[r²SCAN] ordered HgSe0.4Te0.6 (space group R3m), +1.5% uniaxial strain along [1-100], other dimensions held: energy difference ΔE with respect to the unstrained lattice = 1.437 meV atom⁻¹, uniaxial stress (+ tensile, − compressive) = 0.942 GPa
[PET-OMAD-S+D3(BJ) (machine-learned potential)] corundum-type In2O3 (space group R-3c), +0.75% biaxial strain in the (11-20) plane: energy difference ΔE with respect to the unstrained lattice = 1.025 meV atom⁻¹, mean in-plane stress (negative in compression) = 1.715 GPa
[MACE-MPA-0 (machine-learned potential)] Ba3In2O6 (space group I4/mmm), -2% biaxial strain in the (110) plane: energy difference ΔE with respect to the unstrained lattice = 8.191 meV atom⁻¹, mean in-plane stress (negative in compression) = -3.759 GPa
[CHGNet 0.3.0 (machine-learned potential)] wurtzite TeZn, +3.6% shear strain between [1-100] and [11-20]: energy difference ΔE with respect to the unstrained lattice = 0.847 meV atom⁻¹, stress in shear = 0.289 GPa
[PBEsol] zinc blende HgTe, -1% uniaxial strain along [110]: energy difference ΔE with respect to the unstrained lattice = 0.368 meV atom⁻¹, uniaxial stress (+ tensile, − compressive) = -0.362 GPa
[r²SCAN] BeCd2Te4Zn (space group R3m), +3% biaxial strain in the (0001) plane: energy difference ΔE with respect to the unstrained lattice = 13.19 meV atom⁻¹, mean in-plane stress (negative in compression) = 2.231 GPa
[MACE-MPA-0 (machine-learned potential)] Cs2H5KOZr (space group I4mm), +1% uniaxial strain along [100]: energy difference ΔE with respect to the unstrained lattice = 0.184 meV atom⁻¹, uniaxial stress (+ tensile, − compressive) = 0.279 GPa
[Stillinger-Weber (force field)] ordered Cd0.25Zn0.75S0.75Se0.25 (space group R3m), +4.5% shear strain between [0001] and [11-20]: energy difference ΔE with respect to the unstrained lattice = 4.424 meV atom⁻¹, stress in shear = 1.456 GPa
[r²SCAN] ordered Sn0.1Si0.3Ge0.6 (space group Cm), +3.38% shear strain between [010] and [100]: energy difference ΔE with respect to the unstrained lattice = 3.528 meV atom⁻¹, stress in shear = 1.453 GPa
[PBEsol] BiKO2 (space group C2/c), +3% biaxial strain in the (010) plane: energy difference ΔE with respect to the unstrained lattice = 9.908 meV atom⁻¹, mean in-plane stress (negative in compression) = 2.752 GPa
[OFR2] Au3Pt2 (space group R-3m), +2% biaxial strain in the (0001) plane (remark: doubtful): energy difference ΔE with respect to the unstrained lattice = 9.888 meV atom⁻¹
[MACE-MPA-0 (machine-learned potential)] SZn (space group P3m1), +3.6% shear strain between [0001] and [1-100]: energy difference ΔE with respect to the unstrained lattice = 2.158 meV atom⁻¹, stress in shear = 0.952 GPa
[PET-MAD-S 1.6 (machine-learned potential)] zinc-blende ZnSe (space group F-43m), +1.5% uniaxial strain along [111]: energy difference ΔE with respect to the unstrained lattice = 1.360 meV atom⁻¹, uniaxial stress (+ tensile, − compressive) = 1.379 GPa
[PET-MAD-S 1.6 (machine-learned potential)] K2Te (space group Fm-3m), +4.5% uniaxial strain along [001], other dimensions held: energy difference ΔE with respect to the unstrained lattice = 6.849 meV atom⁻¹, uniaxial stress (+ tensile, − compressive) = 1.070 GPa
[MACE-MPA-0+D3(BJ) (machine-learned potential)] Ba3NiO4 (space group R-3c), +2.4% uniaxial strain along [11-20], other dimensions held: energy difference ΔE with respect to the unstrained lattice = 4.165 meV atom⁻¹, uniaxial stress (+ tensile, − compressive) = 2.805 GPa
[r2SCAN+rVV10] ordered In0.75Ga0.25Te0.5Se0.5 (space group R3m), +0.75% shear strain between [1-100] and [11-20]: energy difference ΔE with respect to the unstrained lattice = 0.125 meV atom⁻¹, stress in shear = 0.171 GPa